{"compound": "blue gold (In2Au)", "system": "Hf_In defect, 12.5% Hf substitution", "method": "LDA (VWN)", "DOS within ~0.4 eV of EF [states/eV per atom]": 0.425}
{"compound": "Ti6HfSiC4", "space_group": "P-6m2, no. 187", "system": "Zr_Ti defect (site 2 of 3), 1 in every 24 substituted", "method": "HSEsol", "DOS within ~0.4 eV of EF [states/eV per atom]": 0.308}